Calculated properties

At the r²SCANh, of the electrons alone, at long wavelengths level, La2Bi4O9 (C2, No. 5) shows a birefringence of 0.080 and a refractive index of 2.277.